Computed values

| Crystal | Space group | Case | Method | Remark | Result |
|---|---|---|---|---|---|
| diamond cubic Si | Fd-3m | interstitial vanadium atom | HSE06 | a lower state may be missing; this method missed its lab check on levels | ZPL energy for electron capture by the +2 charge state 0.73 eV; Franck-Condon shift dFC for capture of an electron by a center of charge +2 0.02 eV; peak emission energy Eem for electron capture at charge +2 (if radiative) 0.71 eV; emission FWHM at 300 K for electron capture in charge state +2 0.08 eV |
| a-Si3N4 surface bearing 4.3 NH2 groups and 4.3 NH groups per nm² | - | reaction [C2H3O2]* + HfCpCl3 → Cl* + [C2H3O2]Hf(C5H5)Cl2 (HfCpCl3 = trichloro(cyclopentadienyl)hafnium) at a full inhibitor layer of acetic acid (bound by AcOH + NH2* → C2H3O2* + NH3; 4.3 per nm²), less one molecule per cell,, slab cell with a surface area of 1.16 nm² | r2SCAN+rVV10 | one patch of a glass that a learned potential made; the slab has a lower form | transition-state Bader charge of the reacting Si atom 3.07 e; transition-state Bader charge of the reacting O atom -1.32 e; transition-state Bader charge of the reacting Hf atom 2.43 e; transition-state Bader charge of the reacting Cl atom -0.70 e |
| α-cristobalite SiO2(101) with 4.9 single silanols per nm² | - | reaction O-H* + MoOCl4 → O-MoCl4(OH)*, 1.63 nm² cell | r2SCAN+rVV10 | - | dTS(H–O) of the bond formed in the reaction 1.30 Å; dTS(Mo–O) of the bond formed in the reaction 1.90 Å; dTS(O–H) of the bond cleaved in the reaction 1.13 Å; lower bound on the magnitude of the imaginary vibrational frequency at the transition state 387 cm^-1 |
| polar orthorhombic (Pca21) HfO2 with Mg on 3.12% of the cation sites and compensating vacancies on 1.56% of the O sites | - | stress-free, one quasi-random Hf31MgO63 cell, single domain, axis 1 the long one and 3 along the polarization as counted from fluorite | PBEsol | not checked against measurements | piezoelectric tensor element e33 -1.20 C/m2; piezoelectric tensor element e31 -1.41 C/m2; piezoelectric tensor element e32 -1.36 C/m2; piezoelectric tensor element e15 -0.22 C/m2; piezoelectric tensor element e24 0.65 C/m2 |
| silicon-doped Hf0.5Zr0.5O2, antipolar orthorhombic phase (Pbca), dopant concentration 6.25% of cation sites | - | polar-phase (001) in-plane lattice, ε∥ = +2%, this phase in its lowest-energy epitaxial orientation, single quasirandom Hf15Zr15Si2O64 supercell | r2SCAN+rVV10 | - | Si effective coordination number 3.9; average bond length lav of Si 1.677 Å; Hf effective coordination number 6.7; average bond length lav of Hf 2.145 Å; Zr effective coordination number 6.6; average bond length lav of Zr 2.156 Å |
| coincidence interface of Ir(111) with TiN(001) | - | 16:11 supercell match, relative rotation 4.3°, with the strain (3.6% and 0.3%) applied to TiN | r2SCAN | this method missed its lab check; an idealized interface; the partner is strained, as a thick film wouldn't be; a lower structure may exist | adhesion work 2.15 J/m² |
| Co at the Σ9 (221)[1-10] symmetric tilt grain boundary in fcc Cu | - | substituting for Cu, 2.61 solute atoms per nm² | PBEsol + Landauer transport | the same calculation in r2SCAN missed its lab check on pure metals' clean boundaries; the solute hardly binds there; the solute's site lies off the boundary plane; the functionals differ widely on the added resistance; what a magnetic solute adds depends strongly on the functional; may not be converged | ΔRA relative to the clean boundary 0.243 fΩ m²; resistance-area product 0.489 fΩ m²; average electron reflection coefficient 35.8 %; Landauer–Büttiker conductance per unit area 0.7322 ×10¹⁵ S/m² |
| amorphous Ga-Zn mixed oxide with a molar Ga-to-Zn ratio of 1:1 | - | O vacancy (charge +1; the missing O was bonded to 1 Ga and 2 Zn; nearest metals Ga at 1.6 Å, Zn at 1.8 Å, Zn at 2.3 Å, Ga at 3.1 Å and Ga at 3.5 Å) | r2SCAN | not checked against measurements; a learned potential made the glass; this form is never the stable one in HSE06 | standard deviation σ of the entire In, Ga and H hyperfine pattern in ESR 79.8 mT; standard deviation σ of the entire In, Ga and H hyperfine pattern in ESR after removing the nucleus with the largest contribution 0.8 mT; effective fraction of the ~160-atom cell over which the spin is delocalised (participation ratio) 0.040 |